HSE gives C on the Si site near the interface of SiO2 on Si3N4 (site in the amorphous SiO2 film, 1.8 Å off interface 2, bonds to 1 nitrogen and 3 oxygen) (remark: one site in one model; one charge is only metastable; includes a wider rearrangement of the stack; its depth differs with its charge; this method missed its lab check; includes rebonding) a vertical level above valence band of amorphous Si3N4 (charge -1 to 0) of 1.33 eV, a relaxation energy after the vertical transition (charge -1 to 0) of 4.25 eV and a mass-weighted displacement ΔQ between the charge states (0/-1) of 19.6 amu^½ Å.